Calculated properties

(001) CdPb₂S₃ surface (Cmcm, No. 63), 11.7 Å film by DFT-LDA → ionization potential 4.81 eV
BaAgZn2 (R-3m), (11-20) surface, 4.5 Å film by HISS+SOC (remark: doubtful: it includes the strain energy of another functional's geometry) → surface energy σ 0.64 J m⁻²
AgAuO₄Pd₂ (P2/m, No. 10), Va_Pd⁰ (4-fold site), 24-atom cell, from the pure elements by r²SCAN → formation enthalpy 2.64 eV
As₂Ge₂Te₅ (P3̄m1, No. 164), Nb_As, 1 in 8 by DFT-LDA → substitutional energy 0.00 eV
LaNiGe (P63/mmc), neutral La vacancy, 24-atom cell, from the pure elements by GGA-PBEsol → formation enthalpy 4.48 eV
chalcopyrite CuGaSe2 (I-42d), Zr substituting for Cu, 1 in 8 by HSE (remark: doubtful: it includes the strain energy of another functional's geometry) → substitutional energy 1.64 eV
BaSrLa2F10 (I4/mmm) by PBEsol+D3 (remark: doubtful) → electron band mass 7.89 m_0
LiHZnCO₄ (Pmn2₁, No. 31), P_O (site 3 of 4), 1 in 16 by r²SCAN → total magnetic moment per cell 1 Bohr magnetons, largest single-site spin moment (m_max) 0.264 Bohr magnetons
(100) CoP₂U surface (P4/nmm, No. 129), 7.3 Å film by DFT-LDA → density of states within about 0.2 eV of the Fermi energy 1.774 states/eV per atom, spin polarization ratio near the Fermi energy 49.03 %, largest single-site spin moment (m_max) 1.142 Bohr magnetons
(110) Au₄Cu₅Ni surface (P4/mmm, No. 123), 8.2 Å film by AM05 → E_vac − EF 4.83 eV
ZrTe3 (P21/m), sheet, 3 layers by r²SCAN+SOC → density of states within about 0.2 eV of the Fermi energy 0.260 states/eV per atom
(100) Pd₇Pt₃ surface (C2/m, No. 12), 6.9 Å film by GGA-PBEsol → E_vac − EF 4.95 eV
S₄Sn₃Te₄V (P3m1, No. 156), P_S (site 4 of 4), 1 in 12 by BEEF-vdW (remark: doubtful: the cells may differ in a second way, such as a distortion that only some of them made, so their differences needn't come from the stated change) → density of states within about 0.4 eV of the Fermi energy 0.537 states/eV per atom, spin polarization ratio near the Fermi energy 24.29 %, total magnetic moment per cell 3.626 Bohr magnetons, largest single-site spin moment (m_max) 1.451 Bohr magnetons
Al₄Fe₃ (C2/m, No. 12) by GGA-PBEsol → lattice parameter along the a axis 9.996 angstrom, b-axis length 7.430 angstrom, c 7.667 angstrom
Ru2IrSi3 (P4/mmm), (110) surface, 10.4 Å film by GGA-PBEsol → density of states within about 0.2 eV of the Fermi energy 0.292 states/eV per atom
infinite-layer barium cuprate by HSE → calculated band-gap energy 0.00 eV
(101̄0) Co₅W surface (P6̄2m, No. 189), 11.3 Å film by GAM (remark: doubtful) → E_vac − EF 4.25 eV
Ge₂Ni₂PtRh (P4mm, No. 99) by TM → density of states within about 0.4 eV of the Fermi energy 0.498 states/eV per atom
V (vanadium) (Fd3̄m, No. 227), (001) facet, 8.0 Å film by PET-MAD-S 1.6 (machine-learned potential) → surface energy σ 2.92 J m⁻²; vs experiment: V (bcc, Im-3m): mean surface energy = 2.5 J/m²
InMn₄Nb (F4̄3m, No. 216), Hg_In, 1 in 4 by HSE → density of states within about 0.4 eV of the Fermi energy 0.516 states/eV per atom, spin polarization ratio near the Fermi energy -9.95 %, total magnetic moment per cell 51.34 Bohr magnetons, largest single-site spin moment (m_max) 3.603 Bohr magnetons
(100) AgNiZn₄ surface (C2/m, No. 12), 17.2 Å film by GGA-PBEsol → E_vac − EF 3.89 eV
CaMgIn (P-62m), (10-10) surface, 13.8 Å film by vdW-DF2 → E_vac − EF 2.59 eV
N₅Nb₄Ta (Cm, No. 8), O_N (site 4 of 5), 20% O by r²SCAN → density of states within about 0.4 eV of the Fermi energy 0.312 states/eV per atom
(010) Cu₂O₄SiZn surface (C2/m, No. 12), 7.0 Å film by r²SCAN+rVV10 → EA 3.67 eV
Re₆SiTa₃V₂ (Cmmm, No. 65) by r²SCAN → crystal density 16.53 g/cc, ⟨dNN⟩ 2.657 angstrom, lattice parameter along the a axis 4.395 angstrom, b-axis length 13.19 angstrom, c 6.204 angstrom, average bond length from V to its 8 closest atoms 2.667 angstrom
rutile-type iridium dioxide, C_O, 12.5% C by LAK → density of states within about 0.4 eV of the Fermi energy 0.441 states/eV per atom
(110) AsCuO₄ surface (I4₁md, No. 109), 6.7 Å film by HSE → ionization potential 8.90 eV
AuIn₂ (Fm3̄m, No. 225), Mg_Au, 1 in 8 by r²SCAN (remark: doubtful) → substitutional energy 1.26 eV
(100) AgCl₆CuTl₂ surface (I4/mmm, No. 139), 6.9 Å film by r²SCAN → calculated band-gap energy 0.50 eV
Ag2Au3Sn (C2) by r²SCAN (remark: doubtful: two programs disagree under PBEsol) → optical constant k at λ = 589 nm 4.319, n at 193 nm 1.297
Al₂Mg₃Pt₃ (P6₃/mcm, No. 193), Cd_Al, 1 in 8 by optB88-vdW → density of states within about 0.4 eV of the Fermi energy 0.371 states/eV per atom
(111) AuCu3-type Sn₃U surface, 7.9 Å film by r²SCAN (remark: not the ground state) → calculated band-gap energy 0.00 eV; vs experiment: bulk Sn3U (Pm-3m): band gap = 0 eV (a metal, no gap)